Calculated properties

| Compound | Symmetry | Method | Theoretical direct gap Eg,dir [eV] |
|---|---|---|---|
| Al4SbP3 | P-43m | r2SCAN | 0.868 |